Simulation summary

formula; space group; theory; remark; energy of mixing ΔE_mix (reference states: CsBrF2 and CsBrCl2, both in space group P63/mmc) [meV atom⁻¹]
Cs2Br2ClF3; #156; SCAN+rVV10; doubtful: it includes the strain energy of another functional's geometry; 5.492